Computed values

HSE06 on r²SCAN geometries run on am-InGaZnO4, Ga atom (bonded to 6 O; to 5 O without the defect; 3.92 Å from the defect) at interstitial H (charge -1; as H on metal; nearest metals Ga at 1.7 Å, Zn at 1.7 Å, Ga at 3.0 Å, In at 3.3 Å and Ga at 3.4 Å) (remark: such values missed their lab check; a learned potential made the glass; the structure isn't a minimum in HSE06; usually not the lowest form at this charge) finished: ⁷¹Ga quadrupolar coupling constant C_Q = -18.3 MHz